Calculated properties

compound, system, method, remark, binding energy E_b of the carbon 1s level with respect to the vacuum level of the surface without adsorbates (calibrated to one measured line) [eV]
OH-terminated α-cristobalite SiO₂(101) bearing 4.9 single Si–OH groups per square nanometer, "C atom (in C4H12NOSi; bonded to 3 H and C; one of 3 alike) of the adsorbed product of the step O-SiH2(NHtBu)* + OH → O-SiH(NHtBu)(OH)* + H (earlier: SiH2(NHtBu)2 binds at O-H and loses NHtBu as tBuNH2), surface concentration Γ = 0.61 nm⁻²", HSE06 ΔSCF on r²SCAN+rVV10 geometries, "its lab check passed, but had no case like this; the product may have lower forms", 290.30